Calculated properties

[r2SCAN on HSE06 geometries] α-Al2O3 in R-3c, C-for-O substitution neighboring a La-for-Al substitution, charge +1, spin 1/2, about C1 symmetry, nucleus: O with 1 C at 1.45 Å and 2 Al at 1.86 to 1.98 Å, 1.45 Å from the atom with the most spin (remark: this charge is never the stable one; in a test radical the isotropic part was over 25% off the all-electron value): Fermi contact hyperfine coupling a_iso of ¹⁷O = -16.9 MHz, ¹⁷O anisotropic HFCC A_aniso (A∥ = A_iso + 2A_aniso) = -11.3 MHz
[BEEF-vdW on rescaled rev-vdW-DF2 geometries] subsurface interstitial F under the N-terminated ε-TaN(10-11) surface, the most weakly bound atom of an adsorbed layer of 4.8 F atoms/nm² (4 per cell), with the others left on the surface, most stable site 2.15 to 4.3 Å deep (remark: the same calculation in rev-vdW-DF2 missed its lab check on pure metals): energy relative to adsorbed F = 3.38 eV
[transition-state theory with Eckart tunneling on ωB97M-V//ωB97X-D3(BJ)] gas-phase proton-transfer reaction TaHCl4 + H2 → TaH2Cl3 + HCl (remark: this method missed its lab check on rates): decadic logarithm of the fraction of reactive collisions in the infinite-pressure limit at 100 °C = -21.9, decadic logarithm of the fraction of reactive collisions in the infinite-pressure limit at 200 °C = -17.9, decadic logarithm of the fraction of reactive collisions in the infinite-pressure limit at 300 °C = -15.3, decadic logarithm of the fraction of reactive collisions in the infinite-pressure limit at 400 °C = -13.5
[HSE06 on r2SCAN geometries] amorphous In-Zn oxide (In:Zn = 2:1), Zn atom (bonded to 4 O at 1.95 to 2.05 Å), defect-free, quenched sample 5 (remark: such values missed their lab check; a learned potential made the glass): ⁶⁷Zn quadrupole coupling constant (C_Q) = 13.0 MHz
[r2SCAN+rVV10] hydroxylated MgO(111) at a bridging-OH coverage of 13.1 per nm², band of the O-H stretch of hydrogen-bonded OH bonded to three Mg (the higher in wavenumber of 2 such; one mode per cell) at the reacting site after the step O-H* + Hf(NMe2)4 → O-Hf(NMe2)3* + HNMe2, A_cell = 0.9 nm² (remark: the product may have lower forms): average bond length for the stretching mode = 0.968 angstrom, Cartesian spring constant between the bonded atoms along the internuclear axis = 45.6 eV/Å², H···N H-bond distance = 2.10 angstrom
[HSE06] cubic AlAs, Ge-for-As substitution, net charge: +1, number of unpaired electrons: 2 (remark: rough, as its electronic state depends on the k-points): distance between Ge and its nearest Al neighbour = 2.51 angstrom, bond-stretching force constant k between Ge and its nearest Al neighbor = 5.9 eV/Å², germanium–aluminum separation for the 2nd through 4th closest neighboring aluminum atoms = 2.54 angstrom, k_stretch(Ge–Al) for the 2nd–4th closest Al atoms to Ge = 3.1 eV/Å²
[PBE0-D3(BJ)//ωB97X-D3(BJ)] gas-phase ligand exchange Sc(MeCp)3 + Al(CH3)3 → Sc(MeCp)2(CH3) + Al(MeCp)(CH3)2 (remark: not checked against measurements): ΔH of reaction at 298 K = 46.9 kJ mol⁻¹
[ωB97M-V/SMD//B3LYP-D4 with 12 explicit outer waters] aqueous-phase [Ga(C9H6NO)(H2O)4]2+, octahedral, singlet, ligand bound by 1 phenolic O and 1 ring N; ligand, in any protonation state: 8-hydroxyquinolinate: net IAO charge on the outer-sphere waters = 0.62 e
[HSE06 (relaxed in HSE06)] chlorine substituting for oxygen in amorphous InGaZnO4 with a low density of 5.24 g/cm³, on a host O site, original nearest neighbours Ga (1.82 Å), Ga (1.89 Å) and Zn (2.03 Å) (remark: a learned potential made the glass; not checked against measurements; one site in one model): Fermi level, counted upwards from the conduction band minimum, at which the ion takes two electrons and parts into a neutral O vacancy and a distant ion (charge +1) = 0.59 eV
[PBEsol on HSE06 geometries] wurtzite AlN in P63mc, Mg on Al's site next to O on N's site, charge +1, spin 1/2, about Cs symmetry, nucleus: Al with 4 N at 1.89 Å, 2.89 Å from the atom with the most spin (remark: rough, as it's sensitive to the k-mesh; the isotropic part lacks core polarization): isotropic component of the aluminum-27 hyperfine interaction = 2.25 MHz, ²⁷Al dipolar hyperfine coupling b (A∥ = a_iso + 2b) = 0.27 MHz
[PBEsol ΔSCF on r2SCAN geometries] bixbyite Y2O3, N-for-O substitution neighboring a Si-for-Y substitution, charge -2, on the Y site with 6 O at 2.25 to 2.33 Å, atom: Y with 5 O at 2.24 to 2.38 Å, 1 N at 2.40 Å and 1 Si at 2.89 Å, 2.4 Å from the defect (remark: such values missed their lab check, which had only other elements): Y 3d BE shift referenced to the same crystallographic site in the pristine host = -1.05 eV, Y 3d core-level shift with respect to the site-averaged pristine bulk value = -1.07 eV
[G0W0@ωB97X-D3(BJ)//ωB97X-D3(BJ)] gaseous ZnCl(OEt), name: chloro(ethoxo)zinc (remark: not checked against measurements): EB of occupied level 2 (numbered from the HOMO, degenerate levels grouped) = 10.7 eV, EB of occupied level 3 (numbered from the HOMO, degenerate levels grouped) = 11.8 eV, EB of occupied level 4 (numbered from the HOMO, degenerate levels grouped) = 13.1 eV, EB of occupied level 5 (numbered from the HOMO, degenerate levels grouped) = 13.7 eV, EB of occupied level 6 (numbered from the HOMO, degenerate levels grouped) = 14.6 eV, EB of occupied level 7 (numbered from the HOMO, degenerate levels grouped) = 15.6 eV
[harmonic transition-state theory on r2SCAN+rVV10//rev-vdW-DF2] the reaction MoOF4* → MoF4* + O* on Mo(110) precovered with 10.7 F per nm², 1.12 nm² cell (remark: the same calculation in rev-vdW-DF2 missed its lab check on clean surfaces' barriers; the layer rearranges into a higher form than its reference, and a lower one may exist; an adsorbed state may be short-lived; the layer has a lower arrangement that the search missed; the barrier may be far too high, as the top wasn't joined to the reactant; no saddle, as the path falls straight to the products; may be too fast, as any rise to the separated fragments isn't counted): log10 of the forward rate constant in s⁻¹ at 200 °C = 9.9, log10 of the forward rate constant in s⁻¹ at 300 °C = 10.4, log10 of the forward rate constant in s⁻¹ at 400 °C = 10.8
[HSE06 on r2SCAN+rVV10 geometries] B3-type Al0.67Sc0.33N with cation-site occupancies of 2.08% Ca and 2.08% Si, relaxed lattice parameters and positions (zero stress), one Al30Sc16SiCaN48 SQS, no configurational averaging (remark: not checked against measurements): ΔE_VBM with respect to the wurtzite phase (aligned at anion sites) = 0.34 eV, shift of the conduction band minimum from its wurtzite-phase value, referenced to the anions = -0.85 eV
[HSE06 ΔSCF on r2SCAN+rVV10 geometries] bare m-HfO2(001) surface, surface Hf atom (bonded to 6 O; 0.9 Å below the adsorbate-free surface's top heavy atom) beside reacted Cl2 (split into Cl (on Hf) and Cl (on O)), at a coverage of 0.95/nm² (remark: its lab check passed, but had no case like this; the surface is metastable, as it has a lower form; other products may be lower; less sure for a transition metal in a compound): binding energy offset of the hafnium 4f7/2 photoemission peak from the substrate's own peak = -0.10 eV
[RPBE//rev-vdW-DF2] reaction Ni(acac)2(g) + CH3CH(CH3)OH(g) → Ni(s) + 2 Hacac(g) + CH3C(CH3)O(g), Hacac: acetylacetone (enol), acac: acetylacetonate (remark: this method missed its lab check, putting depositions too far uphill): reaction energy (electronic) = -0.04 eV, free energy change of the reaction at 200 °C, 1 bar of each gas = -1.14 eV, free energy change of the reaction at 300 °C, 1 bar of each gas = -1.34 eV, free energy change of the reaction at 400 °C, 1 bar of each gas = -1.54 eV
[LAK on r2SCAN geometries] In-Zn-O in the amorphous phase (In:Zn at. ratio 1:2), O atom (bonded to 1 In and 3 Zn; to 4 Zn without the defect; 3.24 Å from the defect) at interstitial H (charge -1; as a hydroxyl; nearest metals Zn at 2.4 Å, Zn at 2.4 Å, In at 2.6 Å, In at 2.7 Å and Zn at 2.7 Å) (remark: such values missed their lab check; a learned potential made the glass; it may ionize in a larger cell; metals trap two of the electrons, and in HSE06 such forms are almost never as stable as charge +1; includes a lasting rearrangement of the glass): ¹⁷O quadrupole coupling constant (C_Q) = -2.91 MHz
[RPBE//rev-vdW-DF2] Hf(N(CH3)2)3(NH3)Cp adsorbed on Hf/N-terminated HfN(100) (remark: the same calculation in rev-vdW-DF2 missed its lab check; some starts fell apart, so it may be short-lived): reaction energy to form it from solid hafnium and gaseous CH4, NH3 and H2 = 12.05 eV
[ωB97X-D3(BJ)] gas-phase oxidative addition of CH3OH to Ir(CH2CHCH2)(CO)2 to form IrH(CH2CHCH2)(CH3O)(CO)2: activation entropy ΔS‡ at 298 K and 1 bar for the singlet pathway from isolated reactants = -173.1 J/(mol K), zero-point energy of the singlet transition state relative to the separated reactants = -5.3 kJ mol⁻¹
[RPBE//rev-vdW-DF2] surface step SiH4* + F* → SiH3* + HF* on the Si-terminated TaSi2(10-12) surface carrying 15.7 preadsorbed F per nm², lateral cell area: 1.53 nm² (remark: the surface itself rearranges; the layer rearranges into a lower form than its reference; an adsorbed state may be short-lived; it may split as it lands; the layer rearranges into a higher form than its reference, and a lower one may exist; the layer has a lower arrangement that the search missed; the search may have missed a lower arrangement of the layer; may include a further rebuilding of the surface; a lower path, on which other bonds change too, may exist): ΔE‡ from the separately adsorbed reactants = 3.22 eV
[PBEsol] Ti adatom on TiSi2(110) (C49 structure, Si-terminated), surface atoms repositioned to the most stable arrangement identified in the cell of the ideal termination (remark: the same calculation in r2SCAN missed its lab check on pure metals' adatoms; its lowest form is Si vacancy plus Ti on Si's site plus 2 × Si adatom; a lower form of the defect may exist; uses lower magnetic states in which it wasn't relaxed; another, rearranged cut of this plane is lower; this form of the face wouldn't be stable in equilibrium): migration barrier parallel to [001] = 1.65 eV, diffusion activation energy Q = E_f + Em along [001], stoichiometric crystal at 300 °C = 1.86 eV, ETS − E(unreconstructed defect) for migration along [001] = 1.11 eV
[ωB97M-V//ωB97X-D3(BJ)] gaseous NbEt3, name: triethylniobium (remark: not checked against measurements): adiabatic electron affinity including structural rearrangement of the anion = 0.45 eV
[r2SCAN] additional N atom in a-Ta4N, one simulation cell, preferred (lowest-energy) site, with Ta at 2.08, 2.09, 2.11, 2.14, 2.15 Å (remark: a learned potential made the glass): frequency of the lowest of three localized N vibrations with the host held fixed = 444 1/cm, frozen-host N vibrational frequency ν2 (second of three in ascending order) = 602 1/cm, ν_max of the three N modes (host fixed) = 638 1/cm
[rev-vdW-DF2//r2SCAN+rVV10] α-cristobalite SiO2(101) with 4.9 Q3 silanols (single Si-OH) per nm², reaction O-Co(acac)2* + H2O → O-Co(OH)(acac)* + Hacac (co-reactant's ligand exchange; following O-H* + Co(acac)3 → O-Co(acac)2* + Hacac; the grafted Co is bonded to one O and one OH of the surface), lateral cell area of 1.63 nm² (remark: r2SCAN+rVV10 missed its lab check on barriers; a lower path may exist; a spin crossing wasn't calculated): forward reaction barrier from the adsorbed state = 0.96 eV, reverse activation barrier measured from the adsorbed final state = 0.02 eV